r2SCAN-D4/SMD//B3LYP-D4 with no outer waters predicts that the formation of [V(C6H5O7)(H2O)3] and 3 H2O from aqueous [V(H2O)6]³⁺ and C6H5O7³⁻ (ligand, in any protonation state: citrate) (remark: the same calculation in ωB97M-V/SMD missed its lab check; the method's mean absolute error on like measurements is 10.1 log units) has a log₁₀ K_bind (25 °C) of 40.9.

r2SCAN-D4/SMD//B3LYP-D4 with 12 explicit outer waters predicts that the aqueous equilibrium [Ce(H2O)9]⁴⁺ + C6H5O7³⁻ ⇌ [Ce(C6H5O7)(H2O)5]⁺ + 4 H2O (ligand, in any protonation state: citrate) (remark: the same calculation in ωB97M-V/SMD missed its lab check; the method's mean absolute error on like measurements is 2.9 log units) has a log₁₀ K_bind (25 °C) of 26.1.

r2SCAN-D4/SMD//B3LYP-D4 with no outer waters predicts that the aqueous equilibrium [Co(NO3)(H2O)5]²⁺ + NO3⁻ ⇌ [Co(NO3)2(H2O)4]⁺ + H2O (ligand, in any protonation state: nitrate) (remark: the same calculation in ωB97M-V/SMD missed its lab check; the method's mean absolute error on like measurements is 10.1 log units) has a log₁₀ K_bind (25 °C) of 5.6.

PBE0-D3(BJ)/SMD//B3LYP-D4 with 12 explicit outer waters gives the aqueous equilibrium [Rh(H2O)6]³⁺ + C3H3N2⁻ ⇌ [Rh(C3H4N2)(OH)(H2O)4]²⁺ + H2O (ligand, in any protonation state: pyrazole) (remark: the same calculation in ωB97M-V/SMD missed its lab check; the method's mean absolute error on like measurements is 3.3 log units) a log₁₀ K_bind (25 °C) of 20.3.

r2SCAN-D4/SMD//B3LYP-D4 with 12 explicit outer waters predicts that [La(C2O4)(H2O)6]^+ + C2O4^2- = [La(C2O4)2(H2O)4]^- + 2 H2O (aqueous) (ligand, in any protonation state: oxalate) (remark: the same calculation in ωB97M-V/SMD missed its lab check; the method's mean absolute error on like measurements is 2.9 log units) has a log₁₀ K_bind (25 °C) of 4.3.

PBE0-D3(BJ)/SMD//B3LYP-D4 with no outer waters predicts that the aqueous reaction of [Cu(H2O)4]⁺ with C6H18N4 to form [Cu(C6H18N4)]⁺ and 4 H2O (ligand, in any protonation state: triethylenetetramine) (remark: the same calculation in ωB97M-V/SMD missed its lab check; the method's mean absolute error on like measurements is 10.0 log units) has a log₁₀ K_bind (25 °C) of 24.4.

r2SCAN-D4/SMD//B3LYP-D4 with no outer waters gives the solution equilibrium [Au(HSO4)(OH)(H2O)2]^+ + SO4^2- <=> [Au(SO4)2(H2O)2]^- + H2O (water as solvent) (ligand, in any protonation state: sulfate) (remark: the same calculation in ωB97M-V/SMD missed its lab check; the method's mean absolute error on like measurements is 10.1 log units) a log₁₀ K_bind (25 °C) of 21.6.

ωB97M-V/SMD//B3LYP-D4 with 12 explicit outer waters predicts that the aqueous equilibrium [Pb(NH3)(H2O)5]²⁺ + NH3 ⇌ [Pb(NH3)2(H2O)3]²⁺ + 2 H2O (remark: this method missed its lab check; the method's mean absolute error on like measurements is 2.5 log units) has a log₁₀ K_bind (25 °C) of 3.5 and a standard Gibbs free energy change for the reaction at 25 °C of -19.9 kJ/mol.

r2SCAN-D4/SMD//B3LYP-D4 with no outer waters gives [Ir(H2O)6]³⁺ + C3H3N2⁻ ⇌ [Ir(C3H4N2)(OH)(H2O)4]²⁺ + H2O in water (ligand, in any protonation state: imidazole) (remark: the same calculation in ωB97M-V/SMD missed its lab check; the method's mean absolute error on like measurements is 10.1 log units) a log₁₀ K_bind (25 °C) of 36.9.

r2SCAN-D4/SMD//B3LYP-D4 with no outer waters gives the aqueous equilibrium [Bi(C3H4N2)(H2O)7]³⁺ + C3H4N2 ⇌ [Bi(C3H4N2)2(H2O)6]³⁺ + H2O (ligand, in any protonation state: imidazole) (remark: the same calculation in ωB97M-V/SMD missed its lab check; the method's mean absolute error on like measurements is 10.1 log units) a log₁₀ K_bind (25 °C) of 1.8.

ωB97M-V/SMD//B3LYP-D4 with no outer waters predicts that the displacement of 2 H2O from aqueous [Pb(C3H2O4)(H2O)3] by C3H2O4²⁻ to form [Pb(C3H2O4)2(H2O)]²⁻ (ligand, in any protonation state: malonate) (remark: this method missed its lab check; the method's mean absolute error on like measurements is 9.3 log units) has a log₁₀ K_bind (25 °C) of 7.7 and a standard Gibbs free energy change for the reaction at 25 °C of -44.2 kJ/mol.

r2SCAN-D4/SMD//B3LYP-D4 with no outer waters gives the aqueous equilibrium [Hg(SO4)(H2O)5] + SO4²⁻ ⇌ [Hg(SO4)2(H2O)4]²⁻ + H2O (ligand, in any protonation state: sulfate) (remark: the same calculation in ωB97M-V/SMD missed its lab check; the method's mean absolute error on like measurements is 10.1 log units) a log₁₀ K_bind (25 °C) of 8.9.

ωB97M-V/C-PCM//B3LYP-D4 with no outer waters predicts that the aqueous equilibrium [Ce(H2O)8]³⁺ + CH3O3S⁻ ⇌ [Ce(CH3O3S)(H2O)8]²⁺ (ligand, in any protonation state: methanesulfonate) (remark: the same calculation in ωB97M-V/SMD missed its lab check) has a log₁₀ K_bind (25 °C) of 10.1.

LC-ωPBE-D3(BJ)/SMD//B3LYP-D4 with no outer waters gives the reaction [Sn(H2O)5]²⁺ + NH3 ⇌ [Sn(NH3)(H2O)4]²⁺ + H2O in aqueous solution (remark: the same calculation in ωB97M-V/SMD missed its lab check; the method's mean absolute error on like measurements is 10.4 log units) a log₁₀ K_bind (25 °C) of 7.0.

PBE0-D3(BJ)/SMD//B3LYP-D4 with 12 explicit outer waters predicts that complex formation in water (C5H7O2⁻ + [V(H2O)6]³⁺ ⇌ [V(C5H7O2)(H2O)4]²⁺ + 2 H2O) (ligand, in any protonation state: acetylacetonate) (remark: the same calculation in ωB97M-V/SMD missed its lab check; the method's mean absolute error on like measurements is 3.3 log units) has a log₁₀ K_bind (25 °C) of 14.5.

PBE0-D3(BJ)/SMD//B3LYP-D4 with 12 explicit outer waters predicts that the aqueous equilibrium [Hg(C3H4N2)(H2O)5]²⁺ + C3H4N2 ⇌ [Hg(C3H4N2)2(H2O)2]²⁺ + 3 H2O (ligand, in any protonation state: pyrazole) (remark: the same calculation in ωB97M-V/SMD missed its lab check; the method's mean absolute error on like measurements is 3.3 log units) has a log₁₀ K_bind (25 °C) of 7.5.

ωB97M-V/SMD//B3LYP-D4 with 12 explicit outer waters plus a DLPNO-CCSD(T) correction found without them gives the aqueous complexation reaction [Ga(NH2OH)2(H2O)4]3+ + NH2OH = [Ga(NH2OH)3(H2O)3]3+ + H2O (ligand, in any protonation state: hydroxylamine) (remark: the same calculation in ωB97M-V/SMD missed its lab check; the method's mean absolute error on like measurements is 2.3 log units) a log₁₀ K_bind (25 °C) of 0.6.

PBE0-D3(BJ)/SMD//B3LYP-D4 with 12 explicit outer waters gives the reaction [Co(C2H3O2)(H2O)5]²⁺ + C2H3O2⁻ ⇌ [Co(C2H3O2)2(H2O)4]⁺ + H2O in aqueous solution (ligand, in any protonation state: acetate) (remark: the same calculation in ωB97M-V/SMD missed its lab check; the method's mean absolute error on like measurements is 3.3 log units) a log₁₀ K_bind (25 °C) of 5.8.

PBE0-D3(BJ)/SMD//B3LYP-D4 with no outer waters predicts that Mn(CH2N5)(H2O)5+ + CH2N5- = Mn(CH2N5)2(H2O)4 + H2O (aqueous) (ligand, in any protonation state: 5-aminotetrazolate) (remark: the same calculation in ωB97M-V/SMD missed its lab check; the method's mean absolute error on like measurements is 10.0 log units) has a log₁₀ K_bind (25 °C) of 4.3.

PBE0-D3(BJ)/SMD//B3LYP-D4 with 12 explicit outer waters predicts that the reaction [Ce(H2O)8]³⁺ + H2P2O7²⁻ ⇌ [Ce(H2P2O7)(H2O)7]⁺ + H2O in aqueous solution (ligand, in any protonation state: pyrophosphate) (remark: the same calculation in ωB97M-V/SMD missed its lab check; the method's mean absolute error on like measurements is 3.3 log units) has a log₁₀ K_bind (25 °C) of 3.5.

ωB97M-V/SMD//B3LYP-D4 with 12 explicit outer waters gives the binding of C2H7NO to [Co(C2H7NO)(H2O)4]³⁺ in water to give [Co(C2H7NO)2(H2O)2]³⁺ and 2 H2O (ligand, in any protonation state: ethanolamine) (remark: this method missed its lab check; the method's mean absolute error on like measurements is 2.5 log units) a log₁₀ K_bind (25 °C) of 12.1 and a standard Gibbs free energy change for the reaction at 25 °C of -69.3 kJ/mol.

ωB97M-V/C-PCM//B3LYP-D4 with no outer waters gives the aqueous equilibrium [Ag(C3H4N2)(OH)] + C3H3N2⁻ ⇌ [Ag(C3H3N2)2]⁻ + H2O (ligand, in any protonation state: pyrazole) (remark: the same calculation in ωB97M-V/SMD missed its lab check) a log₁₀ K_bind (25 °C) of 12.2.

PBE0-D3(BJ)/SMD//B3LYP-D4 with 12 explicit outer waters predicts that the aqueous equilibrium [Ce(H2O)8]³⁺ + C5H8NO2⁻ ⇌ [Ce(C5H8NO2)(H2O)7]²⁺ + H2O (ligand, in any protonation state: L-prolinate) (remark: the same calculation in ωB97M-V/SMD missed its lab check; the method's mean absolute error on like measurements is 3.3 log units) has a log₁₀ K_bind (25 °C) of 3.3.

LC-ωPBE-D3(BJ)/SMD//B3LYP-D4 with no outer waters predicts that the reaction [Zn(H2O)6]²⁺ + C2H6O7P2²⁻ ⇌ [Zn(C2H6O7P2)(H2O)4] + 2 H2O in aqueous solution (ligand, in any protonation state: 1-hydroxyethane-1,1-diphosphonate) (remark: the same calculation in ωB97M-V/SMD missed its lab check; the method's mean absolute error on like measurements is 10.4 log units) has a log₁₀ K_bind (25 °C) of 15.1.

r2SCAN-D4/SMD//B3LYP-D4 with no outer waters gives the aqueous equilibrium [Ga(H2O)6]³⁺ + C6H6NO6³⁻ ⇌ [Ga(C6H6NO6)(H2O)2] + 4 H2O (ligand, in any protonation state: nitrilotriacetate) (remark: the same calculation in ωB97M-V/SMD missed its lab check; the method's mean absolute error on like measurements is 10.1 log units) a log₁₀ K_bind (25 °C) of 48.4.

ωB97M-V/SMD//B3LYP-D4 with no outer waters predicts that [V(H2O)6]³⁺ + H2PO4⁻ ⇌ [V(H2PO4)(H2O)5]²⁺ + H2O in water (ligand, in any protonation state: phosphate) (remark: this method missed its lab check; the method's mean absolute error on like measurements is 9.3 log units) has a log₁₀ K_bind (25 °C) of 11.3 and a standard Gibbs free energy change for the reaction at 25 °C of -64.6 kJ/mol.

PBE0-D3(BJ)/SMD//B3LYP-D4 with 12 explicit outer waters gives the aqueous equilibrium [Sr(H2O)9]²⁺ + C3H2O4²⁻ ⇌ [Sr(C3H2O4)(H2O)7] + 2 H2O (ligand, in any protonation state: malonate) (remark: the same calculation in ωB97M-V/SMD missed its lab check; the method's mean absolute error on like measurements is 3.3 log units) a log₁₀ K_bind (25 °C) of 5.4.

DLPNO-CCSD(T)/CBS//B3LYP-D4 plus ωB97M-V/SMD solvation with no outer waters predicts that the reaction [Pb(H2O)6]²⁺ + HPO4²⁻ ⇌ [Pb(HPO4)(H2O)4] + 2 H2O in aqueous solution (ligand, in any protonation state: phosphate) (remark: the same calculation in ωB97M-V/SMD missed its lab check; the method's mean absolute error on like measurements is 9.5 log units) has a log₁₀ K_bind (25 °C) of 14.4.

PBE0-D3(BJ)/SMD//B3LYP-D4 with 12 explicit outer waters gives the aqueous equilibrium [CoBr(H2O)5]⁺ + Br⁻ ⇌ [CoBr2(H2O)4] + H2O (remark: the same calculation in ωB97M-V/SMD missed its lab check; the method's mean absolute error on like measurements is 3.3 log units) a log₁₀ K_bind (25 °C) of -2.2.

LC-ωPBE-D3(BJ)/SMD//B3LYP-D4 with no outer waters predicts that the reaction [Pt(C3H4N2)(H2O)3]²⁺ + C3H4N2 ⇌ [Pt(C3H4N2)2(H2O)2]²⁺ + H2O in aqueous solution (ligand, in any protonation state: pyrazole) (remark: the same calculation in ωB97M-V/SMD missed its lab check; the method's mean absolute error on like measurements is 10.4 log units) has a log₁₀ K_bind (25 °C) of 14.2.

LC-ωPBE-D3(BJ)/SMD//B3LYP-D4 with no outer waters predicts that the aqueous equilibrium [Co(H2O)6]²⁺ + C5H7NO4²⁻ ⇌ [Co(C5H7NO4)(H2O)3] + 3 H2O (ligand, in any protonation state: L-glutamate) (remark: the same calculation in ωB97M-V/SMD missed its lab check; the method's mean absolute error on like measurements is 10.4 log units) has a log₁₀ K_bind (25 °C) of 22.3.

PBE0-D3(BJ)/SMD//B3LYP-D4 with 12 explicit outer waters gives [Cr(C2O4)(H2O)4]^+ + C2O4^2- = [Cr(C2O4)2(H2O)2]^- + 2 H2O (aqueous) (ligand, in any protonation state: oxalate) (remark: the same calculation in ωB97M-V/SMD missed its lab check; the method's mean absolute error on like measurements is 3.3 log units) a log₁₀ K_bind (25 °C) of 11.2.